DFT results

## bare amorphous InGaZnO4, Cl atom (bonded to B) of intact adsorbed BCl3, coverage 0.86 per nm²
PBEsol ΔSCF on r²SCAN+rVV10 geometries results
remark: not checked against measurements; one small patch, and a learned potential made the glass; partly dissociated, with a bond stretched by over 18%; at best metastable, as a reacted form is lower
core-level Cl 2p3/2 binding-energy shift (relative to Cl bonded to B in gaseous BCl3): -1.69 eV